First-principles data

Within r2SCAN+rVV10 with HSE06 band edges, Cl on Se's site in SbSe2 (C2/m) (site 4i at 0.35 0 0.4) (remark: further charges may be stable) is found to have a transition level (+/-) above E_v of 1.17 eV and a transition level (+/-) below E_c of 0.05 eV.